According to GGA-PBEsol, Sn4S7Se (R3m, No. 160) ((0001)-plane biaxial strain: +3.6%, cell clamped out of plane) has a mean electron effective mass of 0.22 electron masses.